{"formula": "MgTiO₃", "sg": "No. 155", "case": "R32 ordering, 75% unlike pairs", "xc": "DFT-PBEsol", "total energy minus that of the R3̄ configuration in which 25% of pairs are unlike [meV/atom]": 55.65}